First-principles data

gaseous SnOBr2, name: dibromooxotin; ωB97X-D3(BJ); Hirshfeld charge on Sn 0.64 e; Hirshfeld charge on O -0.46 e; Hirshfeld charge on each Br atom -0.09 e
ruthenium metal (space group P6_3/mmc), N interstitial, P_NH3 = P_H2 = 1 bar, solid solution only, compounds not considered; r2SCAN (remark: this method missed its lab check on heats of solution); log10 of the nitrogen solubility (atoms per host atom) at 100 °C -32.4; log10 of the nitrogen solubility (atoms per host atom) at 400 °C -17.4; log10 of the nitrogen solubility (atoms per host atom) at 800 °C -10.2
hafnium zirconate (space group Pc), F substitutional on O complexed with a N substitutional on O, polar orthorhombic phase, Hf and Zr in alternate (001) planes, charge 0, on the O site with 2 Zr at 2.04 to 2.16 Å and 1 Hf at 2.13 Å and the O site with 2 Hf at 2.12 to 2.24 Å and 2 Zr at 2.15 to 2.26 Å, atom: Hf with 5 O at 2.07 to 2.18 Å, 1 N at 2.17 Å and 1 F at 2.26 Å, 2.2 Å from the defect; PBEsol ΔSCF on r2SCAN geometries (remark: such values missed their lab check, which had only other elements; the frozen core may make Hf's shifts 10 to 20% too large); binding-energy shift of the Hf 4f photoemission peak from its position in the defect-free material -0.15 eV
IGZO (space group R3m), Zr substitutional on Zn, ordered structure, +2 charge state, defect concentration 1×10²⁰ cm⁻³, electron-phonon scattering neglected; HSE06 (partly with r2SCAN force constants) + T-matrix and Boltzmann transport (remark: the same calculation in r2SCAN missed its lab check on dopants that give free carriers; the defect's scattering is probably a little low; the real, disordered material conducts heat much less well); κL (⊥ c, 300 K) 24.6 W/m-K; lattice thermal conductivity along the c axis at room temperature 17.8 W/m-K
amorphous Al2O3 with 7.2×10¹⁴ OH/cm², reaction [C4H7O2]* + MoCl5 → Cl* + [C4H7O2]MoCl4* at a full inhibitor layer of butanoic acid (bound by nPrCOOH + OH* → C4H7O2* + H2O; 4.5 per nm²), less one molecule per cell,, at a gas pressure of 10 Pa, in a 1.11 nm² simulation cell; transition-state theory on r2SCAN+rVV10 (remark: not checked against measurements; an unconfirmed saddle; one patch of a glass that a learned potential made; the product can fall back, so it assumes a further step that takes 1 s; the reference layer relaxed to a lower form; the slab has a lower form; with estimated vibrations); log10 of the net rate per site in s⁻¹ at 250 °C, ignoring competing reactions -16.0; log10 of the net rate per site in s⁻¹ at 400 °C, ignoring competing reactions -14.7; log10 of the net rate per site in s⁻¹ at 550 °C, ignoring competing reactions -14.5
fluorinated wz-ZnO(10-10), 11.9 F nm⁻², ligand transfer F* + Hhfac → hfac* + HF, which hands hfac to a top Zn atom (originally bonded to 4 F and 1 O), 1.34 nm² supercell; rev-vdW-DF2//r2SCAN+rVV10 (remark: r2SCAN+rVV10 missed its lab check on barriers; a lower path may exist; the saddle may be that of another motion; the surface is metastable, as it has a lower form); intrinsic barrier from the adsorbed state 0.31 eV; energy of the transition state relative to the isolated reactants -0.27 eV; transition-state energy relative to the adsorbed products 0.12 eV; effective barrier including desorption, defined as the largest rise from any state to a later state 0.49 eV
bare W(110), reaction [S]* + Ta(NMe2)5 → NMe2* + [S]Ta(NMe2)4* (Ta(NMe2)5 = pentakis(dimethylamido)tantalum) at a full inhibitor layer of butanethiol (bound by BuSH → C4H9* + S* + ½ H2; 2.7 per nm²), less one molecule per cell,, 1.48 nm² cell, gas at 10 Pa; transition-state theory on r2SCAN+rVV10 (remark: not checked against measurements; from a constrained structure, not a true saddle; with estimated vibrations); log₁₀ of the Arrhenius prefactor for the surface reaction starting from the adsorbed state, in s⁻¹, at 250 °C 9.6; common logarithm of the forward reaction rate coefficient (per second, from the adsorbed state) at 250 °C 0.4
surface-aminated monoclinic HfO2(001) with 3.8 × 10¹⁴ bridging NH2/cm² and 3.8 × 10¹⁴ bridging OH/cm², after adsorption of 3.8 × 10¹⁴ HF/cm², 1.05 nm² supercell; r2SCAN+rVV10 (remark: a rebuilt layer, which a real surface needn't reach; the starting surface has a lower form); VBM position of the slab on the absolute vacuum scale -4.82 eV; absolute conduction band edge energy of the slab (vacuum scale) -0.69 eV
an isolated pair of neutral Fe and Re atoms, lowest electronic state found, relative to the separate atoms; scalar-relativistic LDA (remark: not checked against measurements); interaction energy ΔE_int at 0.3 Å 10637.3 eV; interaction energy ΔE_int at 0.35 Å 7039.5 eV; interaction energy ΔE_int at 0.4 Å 4754.4 eV; interaction energy ΔE_int at 0.45 Å 3308.6 eV; interaction energy ΔE_int at 0.5 Å 2367.8 eV; interaction energy ΔE_int at 0.6 Å 1272.3 eV
ferroelectric lithium metatantalate, N substitutional on O, chemical potentials referenced to the elemental phases; rev-vdW-DF2 with HSE06 band edges (remark: not checked against measurements); formation energy with the Fermi level at midgap 4.69 eV; energetically most favorable charge state, Fermi level halfway between VBM and CBM -1 e
one W atom on free-standing monolayer 1H-NbS2 with one S vacancy in the upper face; RPBE on rev-vdW-DF2 geometries (remark: not checked against measurements; a lower state that displaces an atom of the sheet isn't counted); ΔE‡ for passage through the sheet from the most stable site 1.18 eV
bare CoSi2(111), ending in a Si-Co-Si trilayer, Ge atom (in GeH2; bonded to 2 H, and to Co and Si of the surface) of reacted GeH4 (split into GeH2 (on Co and Si) and 2 × H (on Si)), coverage 0.91 per nm²; RPBE ΔSCF on r2SCAN+rVV10 geometries (remark: not checked against measurements; a 3p hole stands in for the 3d one; other products may be lower); EB(Ge 3d5/2) + Φ(adsorbate-free surface) − EB(Ge 3d5/2 of Ge bonded to 4 H in gas-phase GeH4) -2.11 eV